DFT results

compound, space group, system, functional, ionisation energy [eV]
CdHgS2, P3m1, "(11-20) surface, 6.2 Å film", GGA-PBEsol, 5.95